DFT results

With PBEsol, we obtain for L10 PdMn (space group P4/mmm) (remark: not the ground state) a net spin moment of 2.2 Bohr magnetons per atom.
Calculations on MoBr3 (space group P63/mcm) with LDA yield a net spin moment of 0.5 Bohr magnetons per atom.
With PBEsol, we obtain for barium manganese arsenide (space group I4/mmm) (-0.5% biaxial strain in the (001) plane) a net spin moment of 0.0 Bohr magnetons per atom.
Calculations on Ta2Mn4O9 (space group P-3c1) with PBE+U yield a net spin moment of 0.0 Bohr magnetons per atom.